DFT results

Formula & System & Functional & Remark & Energy of mixing from TiSnS2Se2 and TiVS2Se2 as such sheets [meV/atom] \\
\hline
Ti2VSnS4Se4 & sheet & DFT-PBE & doubtful: it includes the strain energy of another functional's geometry & 32.53 \\